Computed values

Cs4CdZnPb2 (space group C2/m), Ag_Cd defect, 1 out of 4 by PBEsol => substitution energy 0.6 eV
Ga4As3Bi (space group C2), Al_Ga defect (next to 2 As and 2 Bi), 1 out of 24 by r2SCAN+D4 (remark: doubtful: it includes the strain energy of another functional's geometry) => substitution energy -0.1 eV